ScAl7N8 (space group Cm), vanadium (V, which isn't a vacancy) on Al's site, an ordered alloy, on the 2a site with 4 N neighbours at a mean 1.91 Å by DD-RSH-CAM (remark: less sure for a partly filled d or f shell; this method missed its lab check) => (+2/+1) charge transition level above the VBM 1.42 eV, (+2/+1) charge transition level below the CBM 4.58 eV, (+1/0) charge transition level above the VBM 2.46 eV, (+1/0) charge transition level below the CBM 3.55 eV, (0/-1) charge transition level above the VBM 4.80 eV, (0/-1) charge transition level below the CBM 1.21 eV
amorphous indium-gallium oxide (3:1 In:Ga), In atom (with a share of the trapped electrons; neighbours O at 2.11, 2.11, 2.26 and 2.42 Å; nearest metal Ga at 2.74 Å; 1.66 Å from the defect) at an O vacancy with one H 3.6 Å away (charge -1; as H on metal; the missing O was bonded to 3 In and 1 Ga; the metals nearest to the vacant site are Ga at 1.3 Å, In at 1.7 Å, In at 2.6 Å, In at 2.6 Å and In at 3.7 Å) by HSE06 on r²SCAN geometries (remark: such values missed their lab check, which had only other elements; a learned potential made the glass; metals trap two of the electrons, and in HSE06 such forms are almost never as stable as charge +1) => C_Q(¹¹⁵In) -303 MHz, asymmetry ηQ of the quadrupole coupling tensor 0.61
gaseous MoCp(OH), name: (cyclopentadienyl)(hydroxo)molybdenum by binary-encounter-Bethe (BEB) theory on G0W0 levels//ωB97X-D3(BJ) (remark: not checked against measurements) => total electron impact ionisation cross-section at 50 eV 20.7 Å², total electron impact ionisation cross-section at 70 eV 21.5 Å², total electron impact ionisation cross-section at 100 eV 20.8 Å², total electron impact ionisation cross-section at 200 eV 16.4 Å², total electron impact ionisation cross-section at 500 eV 9.60 Å², total electron impact ionisation cross-section at 1000 eV 5.81 Å²
a-In–Ga–Zn–O with cation ratio In:Ga:Zn = 5:1:3, O atom (of those within 4 Å) whose 1s level changes most at an O vacancy holding one H (charge -1; with two electrons trapped on metals) by LAK on r²SCAN geometries (remark: such values missed their lab check; a learned potential made the glass; most sites may ionize in a larger cell; most sites are probably less stable than at charge +1) => mean abs(C_Q) of ¹⁷O over 18 sites 3.35 MHz, lowest absolute value of C_Q(¹⁷O) across 18 sites 1.63 MHz, greatest magnitude of C_Q = e²qQ/h for ¹⁷O among 18 sites 6.01 MHz, SD (1σ) of abs(C_Q) for ¹⁷O over 18 sites 1.18 MHz, mean abs(C_Q) of ¹⁷O bonded to 2 In and 2 Zn (4 sites) 2.81 MHz, mean abs(C_Q) of ¹⁷O over 3 sites coordinated by 1 In, 1 Ga and 1 Zn 4.65 MHz